Computed values

We ran r2SCAN+rVV10 on methoxo(methyl)bis(methylcyclopentadienyl)hafnium adsorbed on a full inhibitor layer of ethanol (bound by EtOH + OH* → C2H5O* + H2O; 5.9 per nm²) on amorphous HfO2 film surface with an areal OH density of 6.7/nm² (1.19 nm² surface unit cell) (remark: one patch of a glass that a learned potential made) and found that its min. d(H···H) between adsorbate and inhibitor is 2.15 angstrom, its Δz of the precursor's Hf from the undisturbed layer's top heavy atom, positive above it is 1.1 angstrom and its net QTAIM (Bader) charge of the adsorbed species is 0.00 e.
When the reaction RuO4 → RuO3* + O* at a full inhibitor layer of (dimethylamino)dimethyl(octyl)silane (bound by SiMe2(nOct)(NMe2) → SiC12H28N* + ½ H2; 1.1 per nm²), less one molecule per cell, on bare TiN(100) (1.78 nm² cell, gas at 10 Pa) is calculated with transition-state theory on rev-vdW-DF2//r2SCAN+rVV10 (remark: not checked against measurements; from a constrained structure, not a true saddle; its electronic state is in doubt; no saddle was found; with estimated vibrations), the log10 of the reactive sticking coefficient at 250 °C is 0.0.
When the reaction Ru(Et-chd)* + H2 → RuH(Et-chd·H)* on amorphous Ta2O5 with 4.7 OH per nm², carrying the product of Ru(PhEt)(Et-chd) → RuC8H12* + C8H10* (and then C8H10 leaves to the gas) (1.27 nm² cell) is calculated with r2SCAN+rVV10 (remark: not checked against measurements; one patch of a glass that a learned potential made; the path runs on past a lower product; the precursor's own reaction is doubtful; the slab has a lower form), the reaction energy before product desorption, relative to the separated reactants is 0.50 eV.
When the reaction Ru(tmm)(CO)3 → Ru(tmm)(CO)2* + CO* (Ru(tmm)(CO)3 = tricarbonyl(trimethylenemethane)ruthenium) at a full inhibitor layer of hexanethiol (bound by HexSH → C6H13S* + ½ H2; 6.1 per nm²) on clean Cu(111) (10 Pa gas pressure, 1.48 nm² cell) is calculated with transition-state theory on optB88-vdW//r2SCAN+rVV10 (remark: not checked against measurements; a surface atom is drawn up, over an unknown barrier; from a constrained structure, not a true saddle; with estimated vibrations), the log10(k/s⁻¹) from the adsorbed state at 250 °C is -69.4.
When the reaction [C5H4N]* + Mo(cht)(CO)3 → [C5H4N]Mo(cht)(CO)2* + CO (Mo(cht)(CO)3 = tricarbonyl(cycloheptatriene)molybdenum) at a full inhibitor layer of pyridine (bound by pyridine → C5H4N* + ½ H2; 4.7 per nm²) on clean W(110) (10 Pa gas pressure, 1.48 nm² cell) is calculated with transition-state theory on rev-vdW-DF2//r2SCAN+rVV10 (remark: not checked against measurements; a higher saddle may lie on the way; a spectator ligand has slipped on or left its metal; an unconfirmed saddle; with estimated vibrations), the log10 of the net rate per site in s⁻¹ at 150 °C, ignoring competing reactions is -30.5, the log10 of the net rate per site in s⁻¹ at 250 °C, ignoring competing reactions is -25.6 and the log10 of the net rate per site in s⁻¹ at 350 °C, ignoring competing reactions is -22.2.
When the reaction Ru(CO)3(dmbd·H)* + H2 → RuH(CO)3(dmbd·H)* + H* (with that H on an atom that held the fragment) on amorphous WO3 with 4.1 OH per nm² (a model of tungsten's native oxide), carrying the product of O-H* + Ru(dmbd)(CO)3 → O-Ru(CO)3(dmbd·H)* (1.46 nm² surface unit cell) is calculated with ωB97M-V//r2SCAN+rVV10 (remark: not checked against measurements; an unconfirmed saddle; one patch of a glass that a learned potential made), the E_TS − E_IS, with the adsorbed state as initial state (IS) is 1.16 eV and the ΔE_TS (vs. separated reactants) is 1.05 eV.
When the reaction N-H* + Hf(NMe2)4 → N-Hf(NMe2)3* + HNMe2 (Hf(NMe2)4 = tetrakis(dimethylamido)hafnium) at a full inhibitor layer of (dimethylamino)trimethylsilane (bound by SiMe3(NMe2) + H* → SiC3H9* + C2H7N; 2.5 per nm²) on amorphous Si2N2O with surface coverages of 1.7 nm⁻² for NH2, 3.4 nm⁻² for OH and 3.4 nm⁻² for NH (10 Pa gas pressure, 1.18 nm² cell) is calculated with transition-state theory on HSE06-D3(BJ)//r2SCAN+rVV10 (remark: not checked against measurements; its edge-sharing tetrahedra may be unusually reactive; one patch of a glass that a learned potential made; the slab has a lower form; with estimated vibrations), the Arrhenius activation energy E_a with the adsorbed state as initial state, T = 250 °C is 2.23 eV, the log10(k/s⁻¹) from the adsorbed state at 250 °C is -15.5, the log10 of the reverse rate constant in s⁻¹ at 250 °C is 9.0 and the log10 of the reactive sticking coefficient at 250 °C is -28.8.
We ran r2SCAN+rVV10 on the reaction MoF6 → MoF4* + F* + F* at a full inhibitor layer of acetylacetone (enol) (bound by Hacac → C5H7O2* + ½ H2; 3.3 per nm²) on bare Mo(110) (1.54 nm² cell) (remark: not checked against measurements; the inhibitors move aside, over an unknown barrier) and found that its ΔE_TS (vs. separated reactants) is -1.48 eV and its reaction energy before product desorption, relative to the separated reactants is -1.91 eV.
We ran transition-state theory on optB88-vdW//r2SCAN+rVV10 on the reaction O-[C4H12NSi]* + MoCl5 → O-MoCl4* + [C4H12NSi]Cl at a full inhibitor layer of bis(dimethylamino)dimethylsilane (bound by SiMe2(NMe2)2 + H* → SiC4H12N* + C2H7N; 2.0 per nm²), less one molecule per cell, on amorphous MoO3 with 4.1 OH per nm² (a model of molybdenum's native oxide) (1.46 nm² cell, gas at 10 Pa) (remark: not checked against measurements; an unconfirmed saddle; one patch of a glass that a learned potential made; with estimated vibrations) and found that its log10 of the net rate per site in s⁻¹ at 250 °C, ignoring competing reactions is -3.3, its log10 of the net rate per site in s⁻¹ at 400 °C, ignoring competing reactions is -2.0 and its log10 of the net rate per site in s⁻¹ at 550 °C, ignoring competing reactions is -1.6.
When tetrakis(dimethylamido)hafnium adsorbed on a full inhibitor layer of octylphosphonic acid (bound by OctPO3H2 + OH* → PC8H18O3* + H2O; 4.1 per nm²) on amorphous SiO2 film surface with an areal OH density of 4.1/nm² (10 Pa gas pressure, 1.45 nm² cell) is calculated with transition-state theory on HSE06-D3(BJ)//r2SCAN+rVV10 (remark: not checked against measurements; one patch of a glass that a learned potential made; the slab has a lower form; with estimated vibrations), the log10 of the equilibrium site occupancy (fraction of sites) by the intact molecule at 250 °C, neglecting reactions is -9.0.
We ran transition-state theory on HSE06-D3(BJ)//r2SCAN+rVV10 on tricarbonyl(trimethylenemethane)ruthenium adsorbed on a full inhibitor layer of aniline (bound by aniline + OH* → C6H6N* + H2O; 4.3 per nm²) on amorphous InGaZnO4 film surface with an areal OH density of 6.9/nm² (1.16 nm² surface unit cell) (remark: not checked against measurements; one patch of a glass that a learned potential made; the slab has a lower form; with estimated vibrations) and found that its log10(k_des/s⁻¹) for molecular desorption at 150 °C is 12.3.
When the initial uptake of MoO2Cl2 with no inhibitor on hydrogen-terminated silicon (100) (2×1, one hydrogen per dimer atom) compared to amorphous HfO2 with 6.7 OH groups per square nanometer (at 10 Pa precursor) is calculated with transition-state theory on r2SCAN+rVV10 (no better than guessing on published processes) (remark: this method missed its lab check on sticking probabilities; first steps on ideal surfaces, not a film's selectivity; one patch of a glass that a learned potential made; the limits are for a further step that takes 1 s or no time; this approach missed its lab check on selectivity; uptake on H-terminated Si may be too low), the lower-limit uptake-rate ratio of hydrogen-passivated silicon to HfO2 at 250 °C (log10 scale) is -10.8, the lower-limit uptake-rate ratio of hydrogen-passivated silicon to HfO2 at 400 °C (log10 scale) is -9.2, the lower-limit uptake-rate ratio of hydrogen-passivated silicon to HfO2 at 550 °C (log10 scale) is -8.1, the log10 uptake rate ratio (H-terminated Si/HfO2, 250 °C, upper bound) is -7.9, the log10 uptake rate ratio (H-terminated Si/HfO2, 400 °C, upper bound) is -7.1 and the log10 uptake rate ratio (H-terminated Si/HfO2, 550 °C, upper bound) is -6.5.
We ran r2SCAN+rVV10 on HfCl4 adsorbed on a full inhibitor layer of phenol (bound by phenol → C6H5O* + H*; 1.7 per nm²), less one molecule per cell, on amorphous Si3N4 surface with 4.3 NH2 nm⁻² and 4.3 NH nm⁻² (1.16 nm² surface unit cell) (remark: one patch of a glass that a learned potential made; the slab has a lower form) and found that its shortest distance from the molecule's Cl to the surface's H is 2.15 angstrom, its shortest distance from the molecule's Hf to the surface's N is 2.32 angstrom, its Δz of the precursor's Hf from the undisturbed layer's top heavy atom, positive above it is -2.3 angstrom and its net QTAIM (Bader) charge of the adsorbed species is -0.15 e.
When the reaction C3H8N* + H2O → NMe3 + OH* at a full inhibitor layer of trimethylamine (bound by NMe3 → C3H8N* + ½ H2; 3.2 per nm²) on bare Ru(0001) (1.57 nm² cell) is calculated with RPBE//r2SCAN+rVV10 (remark: r2SCAN+rVV10 missed its lab check on layers' densities and losses; includes a rearrangement of the surface), the E_TS − E_IS, with the adsorbed state as initial state (IS) is 1.12 eV.
When the reaction Ru(EtCp)2 → Ru(EtCp)* + EtCp* (Ru(EtCp)2 = bis(ethylcyclopentadienyl)ruthenium) on Co(0001) with 1 ML of H in fcc hollow sites (0.84 nm² surface unit cell) is calculated with RPBE//r2SCAN+rVV10 (remark: r2SCAN+rVV10 missed its lab check on barriers; a higher saddle may lie on the way; an unconfirmed saddle; crowded by its periodic images), the E_TS − E_IS, with the adsorbed state as initial state (IS) is 3.08 eV.
When the initial uptake of (cyclopentadienyl)indium with no inhibitor on clean Mo(110) vs. amorphous HfO2 with 6.7 OH/nm² (at 10 Pa precursor) is calculated with transition-state theory on rev-vdW-DF2//r2SCAN+rVV10 (no better than guessing on published processes) (remark: this method missed its lab check on sticking probabilities; first steps on ideal surfaces, not a film's selectivity; one patch of a glass that a learned potential made; this approach missed its lab check on selectivity; uptake on Mo(110) may be too high), the log10(R_Mo(110)/R_HfO2) for uptake at 150 °C is 3.6, the log10(R_Mo(110)/R_HfO2) for uptake at 250 °C is 3.7 and the log10(R_Mo(110)/R_HfO2) for uptake at 350 °C is 3.7.
We ran ωB97M-V//r2SCAN+rVV10 on an inhibitor layer of aniline (bound by aniline → C6H6N* + H*, opening a bond of the surface) on Si0.5Ge0.5(100) with OH on each dimer's Si and H on its Ge, on alternate sides of the row (1.22 nm² surface unit cell) (remark: r2SCAN+rVV10 missed its lab check on layers' densities and losses; this layer may not form) and found that its coverage at saturation, defined by site exhaustion or by further molecules gaining over 0.6 eV less than the first is 3.3 molecules per nm².
We ran rev-vdW-DF2//r2SCAN+rVV10 on the reaction HfCp(NMe2)3 → Hf(C5H5)(NMe2)2* + NMe2* (HfCp(NMe2)3 = (cyclopentadienyl)tris(dimethylamido)hafnium) on hydroxylated wurtzite ZnO(0001), with 5.6 bridging OH per nm² (1.08 nm² cell) (remark: r2SCAN+rVV10 missed its lab check on barriers; a lower, reacted state exists; includes a rearrangement of the surface; the adsorbed molecule has a nearly broken bond; the polar slab has an unscreened field; the saddle may be that of another motion) and found that its E_TS − E_IS, with the adsorbed state as initial state (IS) is 0.71 eV.
We ran HSE06-D3(BJ)//r2SCAN+rVV10 on the reaction O-H* + Ru(cymene)(chd) → O-Ru(chd)(cymene·H)* (Ru(cymene)(chd) = (1,3-cyclohexadiene)(p-cymene)ruthenium) on hydroxylated m-ZrO2(-111) with 4.5 × 10¹⁴ bridging OH/cm² (1.33 nm² surface unit cell) (remark: not checked against measurements) and found that its reaction energy before product desorption, relative to the separated reactants is 0.00 eV.
We ran r2SCAN+rVV10 on H2O adsorbed on a full inhibitor layer of (dimethylamino)trimethylsilane (bound by SiMe3(NMe2) + H* → SiC3H9* + C2H7N; 2.5 per nm²) on disordered RuO2 on Ru(0001) with an OH density of 3.8 nm⁻² (ruthenium native-oxide model) (1.57 nm² surface unit cell) (remark: this method missed its lab check on layers' densities and losses; one patch of a glass that a learned potential made) and found that its non-dissociative adsorption energy (negative if bound) is -0.95 eV.
When the reaction MoOCl(μ-O)* + H2 → MoHCl(OH)(μ-O)* on Si(100)-(2×1), with one H on each dimer atom, carrying the product of Si-H* + MoO2Cl2 → Si-MoO2Cl* + HCl (with one of its O inserted into a bond of the surface) (1.18 nm² cell, gas at 10 Pa) is calculated with transition-state theory on r2SCAN+rVV10 (remark: not checked against measurements; a barrierless path may exist; a spin crossing wasn't calculated; its electronic state is in doubt; the path was followed in a higher electronic state; the precursor's own reaction is doubtful), the Arrhenius activation energy E_a with the adsorbed state as initial state, T = 250 °C is 1.07 eV, the lg(A/s⁻¹) for the forward reaction of the adsorbed reactant, T = 250 °C is 13.2 and the log10(k/s⁻¹) from the adsorbed state at 250 °C is 2.8.
We ran optB88-vdW//r2SCAN+rVV10 on the reaction Ru(acac)3 → C15H20O6Ru* + H* (by C-H scission; Ru(acac)3 = tris(acetylacetonato)ruthenium) on clean Pt(111) (1.67 nm² surface unit cell) (remark: r2SCAN+rVV10 missed its lab check on barriers; its electronic state is in doubt) and found that its ΔE_TS (vs. separated reactants) is -0.98 eV.
When the reaction RuEt(CO)2* + H2 → RuH(CO)2* + C2H6 on Cu2O(100) with 5.6 bridging OH per nm² (a model of copper's native oxide), carrying the product of O-H* + RuCpEt(CO)2 → O-RuEt(CO)2* + CpH (1.43 nm² cell) is calculated with HSE06-D3(BJ)//r2SCAN+rVV10 (remark: not checked against measurements; a higher saddle may lie on the way; the path was followed in a higher electronic state; the precursor's own reaction is doubtful), the E_TS − E_IS, with the adsorbed state as initial state (IS) is 1.06 eV and the ΔE_TS (vs. separated reactants) is 0.99 eV.
We ran r2SCAN+rVV10 on the reaction MoOCl3* + H2 → MoHOCl2* + HCl on amorphous TiO2 at 4.1 OH per nm² with surface O-MoOCl3* formed via O-H* + MoOCl4 → O-MoOCl3* + HCl (1.46 nm² surface unit cell) (remark: an unconfirmed saddle; one patch of a glass that a learned potential made) and found that its H–Cl separation at the saddle point for the bond that forms is 1.54 angstrom, its Mo–H separation at the saddle point for the bond that forms is 1.84 angstrom, its H-H separation in the transition state, bond broken in the reaction is 0.99 angstrom, its Ti–Cl separation at the saddle point for the bond that breaks is 2.67 angstrom, its Mo–Cl separation at the saddle point for the bond that breaks is 3.80 angstrom and its lower bound on the imaginary frequency of the transition state is 54 cm⁻¹.
When the reaction O-H* + MoO2(acac)2 → O-MoO2(acac)* + Hacac (MoO2(acac)2 = bis(acetylacetonato)dioxomolybdenum) at a full inhibitor layer of acetic acid (bound by AcOH + OH* → C2H3O2* + H2O; 5.4 per nm²) on amorphous Al2O3 film surface with an areal OH density of 7.2/nm² (10 Pa gas pressure, 1.11 nm² cell) is calculated with transition-state theory on r2SCAN+rVV10 (remark: not checked against measurements; one patch of a glass that a learned potential made; the inhibitors move aside, over an unknown barrier; the reference layer relaxed to a lower form; the slab has a lower form; with estimated vibrations), the log10 of the reverse rate constant in s⁻¹ at 250 °C is 2.8 and the log10 of the reactive sticking coefficient at 250 °C is -26.0.